Calculated properties

According to DFT (r2SCAN), YbCmV2O8 (I-4m2) has a nearest-neighbour bond length d(V–O) of 1.71 Å, a nearest-neighbour bond length d(Yb–O) of 2.30 Å and a minimum Cm–O interatomic distance of 2.34 Å.

According to DFT (r2SCAN), Cs4PuF7 (C2/m) has a VB1–VB2 splitting in the spin channel of the VBM of 0.18 eV.

At the DFT (r2SCAN) level, magnesium indium nitride (Mg4In2N) (I4_1/amd) shows a rigidity modulus of 49.5 GPa, a Young's modulus E of 119 GPa, a Poisson's coefficient ν of 0.20, a crystal density of 4.45 g/cm³, a K of 66.2 GPa and a universal elastic anisotropy index of 0.25.

At the DFT (r2SCAN) level, intermetallic Ba2InGa3 (Cm) shows a resistivity × MFP, worst axis of 82.9 ×10⁻¹⁶ Ω m².

At the hybrid DFT (HSE06) level, vanadium tetrafluoride (Cmmm) shows a largest unsigned sphere-projected magnetic moment among vanadium sites of 0.76 Bohr magnetons.

At the r2SCAN+rVV10 level, C6H8Li2O4 (P-1) shows a m_h* at 20° from [1−1−1] of 11 m₀ and a hole mass m_h at 14° off the b-axis of 36 m₀.

At the DFT (r2SCAN) level, MgCoIn2 (Cmcm) shows a saturation magnetisation μ_0M_s of 0.15 T and a P(E_F) of 5 %.

At the r2SCAN+U level, lithium lead manganese chloride (LiPbMnCl6) (P-31c) shows a centre of gravity of the occupied Cl 3p states with respect to the Fermi energy of -2.19 eV.